Compound; Space group; Method; Result
Au4 Ba3 Sb2; C2/m; r²SCAN+rVV10; "n(Sb 5p) per atom summed over filled states 4.4; centroid of the occupied Sb 5p PDOS (EF = 0) -2.23 eV"
La4GeTe3; Cmmm; r²SCAN+rVV10; "unscreened plasma frequency 3.12 eV; Fermi velocity vF (rms) 5.34 ×10⁵ m/s; interconnect figure of merit ρλ 28.2 ×10⁻¹⁶ Ω m²; ħω_p,min 3.09 eV; largest principal value of ωp 3.14 eV; ρλ product along the best axis 27.2 ×10⁻¹⁶ Ω m²"